Within PBEsol, ScIn₃O₆ in R3̄, rhombohedral (remark: doubtful: it includes the strain energy of another functional's geometry) is found to have a total-energy difference E − E(ordered R3) of -7.038 meV atom⁻¹.
ordered Ga₀.₅Al₁.₅O₃ in R32, rhombohedral (R32 atomic arrangement with 50% mixed pairs) was studied in MACE-MPA-0+D3(BJ) (machine-learned potential), where its total-energy difference E − E(ordered R3) equals 8.308 meV atom⁻¹.
ordered In₀.₅Ga₁.₅O₃ in R32, rhombohedral was studied in SevenNet-l3i5 (machine-learned potential), where its total-energy difference E − E(ordered R3) equals 23.64 meV atom⁻¹.